Computed values

| compound | space group | method | remark | electron band mass [m₀] |
|---|---|---|---|---|
| Cs3RbBr3I | Amm2 | WC | - | 0.37 |
| BaZnS2 | #166 | rMS-RPBEl | - | 0.44 |
| ScInAl2N4 | #12 | DFT (r2SCAN) | - | 0.61 |
| ordered In0.75Ga0.25Se | #160 | DFT-LDA | doubtful: the gap is so narrow that the bands may be inverted | 0.06 |
| Be3Zn2Se2Te3 | #160 | hybrid DFT (HSE06) | - | 0.21 |
| ScAl2N3 | #119 | DFT-LDA | - | 0.47 |
| Na2LaScTe4 | #10 | DFT (PBEsol) | doubtful | 0.55 |
| Be3SO2 | Cmc21 | DFT (PBEsol) | - | 0.73 |